Simulation summary

ReMoS4 in P-6m2, #187
functional: LDA
cell volume per atom: 16.6 A^3/atom

perovskite-type Rh3ErC
functional: GGA-PBEsol
remark: doubtful: the run may have ended in a false, metastable or unconverged electronic or spin state
total magnetic moment per atom: 0.56 μB per atom

Hf2SrBaO6 in P4/mmm, #123, +2% (001) biaxial strain, out-of-plane dimension fixed
functional: GGA-PBEsol
remark: doubtful
orientationally averaged effective hole mass (harmonic average): 1.285 m₀

MoWN2 in P63/mmc, #194, uniaxial strain ε = +2% along [1-100]
functional: MACE-MPA-0 (machine-learned potential)
strain energy: 6.598 meV/atom
applied uniaxial stress (σ > 0 for tension): 10.44 GPa

Ni8Ge3Si5 in Pm, #6
functional: PET-OMat-S (machine-learned potential)
remark: without LO-TO splitting
ω_max(Γ): 379 cm^-1

HgPbTe2 in R-3m, #166
functional: SCAN
calculated band gap: 0.00 eV

TiSi3O8 in C222, #21
functional: GGA-PBEsol
cell volume per atom: 9.4 A^3/atom

MoW3S8, two-dimensional (2D) nanosheet, in-plane uniaxial ε = -2%, ⊥ shortest lattice translation
functional: GFN1-xTB (tight binding)
calculated minimum direct energy gap: 2.068 eV

Fe4InAlB4 in Cmmm
functional: GGA-PBEsol
remark: not the ground state
E_form: -0.29 eV atom⁻¹

Al2GaP2As in Imm2, #44
functional: revPBE
cell volume per atom: 22.2 A^3/atom

Sn2Pd4Si3 in Amm2, #38
functional: r²SCAN
density: 7.025 g/cc
mean nearest-neighbor separation: 2.451 Å
lattice constant a: 2.981 Å
unit-cell parameter b: 9.408 Å
cell length c: 12.60 Å
Sn-site bond length averaged over the 11 nearest neighbours: 3.273 Å

MoWGeSi3 in P4mm, #99, biaxially strained by +1.2% in the (001) plane
functional: GGA-PBE
lattice constant a: 3.293 Å
cell length c: 15.89 Å
density: 8.416 g/cc
mean nearest-neighbor separation: 2.613 Å
minimum first-shell distance around Si: 2.575 Å
longest Si bond length in the first coordination shell: 2.759 Å

iron germanium sulfide in Fd-3m, #227, biaxially strained by -1.6% in the (001) plane
functional: GGA-PBE
average DOS within approximately ±0.4 eV of the Fermi level: 0.498 states/eV per atom

Pb5SSe2Te2 in R3m, #160, biaxially strained by -1.2% in the (0001) plane
functional: PET-OMat-S (machine-learned potential)
strain energy: 1.569 meV/atom
mean in-plane stress σ_∥ (positive = tensile): -0.661 GPa

SnSe2, sheet, on the lattice of SnS2
functional: GGA-PBE
electron affinity (EA): 5.01 eV

Hf2Si2SeS in P4mm, #99
functional: SCAN
lowest Γ-point phonon frequency excluding acoustic modes (imaginary reported as negative): 94.94 cm^-1

V6GeSi in Pm-3, #200
functional: GGA-PBEsol
cell volume per atom: 12.9 A^3/atom

Ga2SeS, two-dimensional (2D) nanosheet
functional: WC
average in-plane Young's modulus Y_2D: 75.94 N/m

Ca4P2O in I4/mmm, +1.5% biaxial strain in the (110) plane
functional: GGA-PBE
orientationally averaged effective hole mass (harmonic average): 0.424 m₀

KBH8O7 in P-1
functional: MACE-MPA-0+D3(BJ) (machine-learned potential)
E_form: -1.43 eV atom⁻¹

CoMnB2 in Pmn21, #31, uniaxial strain ε = +1.2% along [001]
functional: CHGNet 0.3.0 (machine-learned potential)
cell volume per atom: 8.1 A^3/atom

orthorhombic chromium vanadate in Cmcm, #63, biaxially strained by +1.6% in the (010) plane
functional: GGA-PBEsol
remark: not the ground state
longest O bond length in the first coordination shell: 2.000 Å
strain perpendicular to the (010) plane: -1.615 %

marcasite-type RuAs2 in Pnnm, at 16 GPa
functional: MACE-MPA-0 (machine-learned potential)
lowest Γ-point phonon frequency excluding acoustic modes (imaginary reported as negative): 120.5 cm^-1

AgSbPCl in Amm2, #38
functional: PBE+D3(BJ)
cell volume per atom: 21.3 A^3/atom

Hg3K2Ge2S8 in C2, #5, +1.12% shear deformation between [001] and [010]
functional: PW91
calculated band gap: 1.51 eV
expt.: unstrained Hg3K2Ge2S8 (monoclinic, C2): band gap = 2.7 eV

Zn5MgS5Te in P3m1, #156
functional: MACE-MPA-0 (machine-learned potential)
lowest Γ-point phonon frequency excluding acoustic modes (imaginary reported as negative): 22.64 cm^-1

CaTe in P63/mmc
functional: GGA-PBEsol
density: 4.417 g/cc
mean nearest-neighbor separation: 3.161 Å
lattice constant a: 4.391 Å
cell length c: 7.553 Å
Ca-site bond length averaged over the 8 nearest neighbours: 3.315 Å
expt.: CaTe (B1, Fm-3m): density = 4.33 g/cm³

WTi2N3 in P-3m1, #164
functional: MACE-MPA-0 (machine-learned potential)
cell volume per atom: 9.8 A^3/atom

K2Sb2TiS6 in P-3, #147
functional: HSEsol
calculated band gap: 1.39 eV

In3GaSe4 in P3m1, +2% biaxial strain in the (10-10) plane
functional: HSE06@PBE
calculated minimum direct energy gap: 0.896 eV

B-tantalum pentoxide in C2/c, #15, biaxially strained by +2.25% in the (010) plane
functional: HSE06@PBE
calculated band gap: 4.76 eV
expt.: unstrained Ta2O5 (phase not stated): band gap = 4.2 eV (300 K)

CuAg in P4/mmm, #123, uniaxial strain ε = +1.5% along [001]
functional: PET-OMAD-S (machine-learned potential)
cell volume per atom: 14.1 A^3/atom